Compound	Space group	Case	Method	Calculated direct gap Eg,dir [eV]
Mg1 S2 Se1 Zn2	P3m1, #156	constrained to the CdZn₂S₂Se lattice	HSE06	2.675
B2PAs	P-4m2	-0.75% biaxial strain in the (100) plane	DD-r2SCANH	1.960
Ca1 O6 Pb1 Sr1 Zr1	R3, #146	+1.6% strain along [11̄00], no Poisson relaxation	HSE06	3.915
H1 La1 S2	P2₁/m, #11	-1% uniaxial strain parallel to [100]	rSCAN	2.832
Cl6 Cs2 In1 K1	R3̄, #148	-	r2SCAN	4.327
As1 Cl1 Se1	P3m1, #156	pressure: 3 GPa	r2SCAN+D3(BJ)	1.189
GaAl5P6	P-4m2	-	evGW@r2SCAN	2.502
Bi1 K1 O2	C2/c, #15	-	B1WC	2.785
KHCl2	I4/mcm	-	r2SCAN+D3(BJ)	6.419
ScAlB2N4	Pm	-	M05	4.648
Ge5 Si1	I4̄m2, #119	-0.8% biaxial strain parallel to (001)	LDA	0.389
YSc5WO12	P1	-1% biaxial strain in the (001) plane	HSE06	4.776